Computed values

Crystal & System & Method & Remark & Harmonic vibrational wavenumber ν̃ [1/cm] & ω$_{harm}$ (D in place of H) [1/cm] \\
\hline
hydroxylated α-cristobalite SiO$_{2}$(101) (single silanols, 4.9 OH/nm²) & band of the bend of OH bonded to Hf and Si (one mode per cell) at the reacting site before the step O-HfCl3* + H2 → O-HfHCl2* + HCl (earlier: HfCl4 binds at O-H and loses Cl as HCl), A$_{cell}$ = 1.6 nm² & r2SCAN+rVV10 & such values missed their lab check in r2SCAN+rVV10 & 1136 & 870 \\